Formula	Case	Theory	Remark	Result
amorphous SiO2 with 4.1 OH per nm²	reaction O-H* + SiMe3(OEt) → O-SiMe3* + EtOH (first ligand exchange), 1.45 nm² cell	rev-vdW-DF2//r2SCAN+rVV10	r2SCAN+rVV10 missed its lab check on barriers; one patch of a glass that a learned potential made	barrier height referenced to the adsorbed state 1.33 eV; apparent activation energy (TS relative to the separated reactants) 0.31 eV; ΔE‡_rev (adsorbed products) 1.40 eV
H-covered Si(111) with one adatom bound to each topmost Si	etch step (*Si)GeHCl2 + H2O(g) → *SiH + GeHCl2(OH)(g) (H2O breaking the last Ge-Si back bond), 1.15 nm² cell	RPBE//r2SCAN+rVV10	r2SCAN+rVV10 missed its lab check on barriers	E_act (adsorbed reactants → TS) 1.91 eV; E(TS) − E(separated reactants) 1.92 eV; ΔE‡_rev (adsorbed products → TS) 1.86 eV
clean (111) facet of Cu	reaction PhSH → SPh* + H* (by S-H scission; PhSH = benzenethiol), 0.88 nm² cell	RPBE//r2SCAN+rVV10	r2SCAN+rVV10 missed its lab check on barriers	surface reaction barrier starting from the adsorbed state 0.91 eV; apparent barrier (transition state vs. separated reactants) 1.39 eV
Ge(100)(2×1) with two F atoms per dimer (one on each Ge)	etch step (*Ge)2(*GeF)GeF + HF(g) → (*Ge)(*GeF)GeF2 + *GeH (HF breaking the Ge-Ge back bond), 1.28 nm² cell	HSE06-D3(BJ)//r2SCAN+rVV10 with a ωB97M-V cluster correction	r2SCAN+rVV10 missed its lab check on barriers	E_act (adsorbed reactants → TS) 1.89 eV; E(TS) − E(separated reactants) 1.39 eV; reverse activation barrier 1.16 eV